compound; space group; functional; distance from selenium to the closest atom in its first coordination shell [Å]; largest Se–ligand distance in the first coordination shell [Å]
ordered In0.75Ga0.25Se0.75S0.25; Cm; HSE06+D3; 2.459; 2.648
Y7In2Se3; C2/m; r2SCAN; 2.807; 2.919
ordered Hg0.2Zn0.8Se0.2Te0.8; Cm; HSE06; 2.491; 2.554
BiSb3S2Se2Te2; Pm; HSE06+D3; 2.933; 3.086
ZrTiSe4; P2/m; r2SCAN+D3(BJ); 2.573; 2.668
NaMg2AlSeS3; Cm; HSE06; 2.379; 2.809
ordered Hf0.25Zr0.25Ti0.5SSe; C2/m; r2SCAN+D3(BJ); 2.565; 2.659
Sn2MnSe3S3; Cm; r2SCAN+rVV10; 2.519; 2.676
ordered CdSe0.75Te0.25; Cm; r2SCAN; 2.657; 2.693
MgZnSSe; P2/m; r2SCAN; 2.653; 2.692
ordered Hf0.25Zr0.75Se3; Cm; HSE06+D3; 2.332; 2.876
NbCr2Se5S; Cm; rev-vdW-DF2; 2.465; 2.610
C4H10Se; P2_1; rVV10; 1.491; 1.491
BaNa2GeSSe3; Cm; HSE06; 2.356; 2.366
ordered Hf0.6Ti0.4SSe; Cm; r2SCAN+D3(BJ); 2.505; 2.701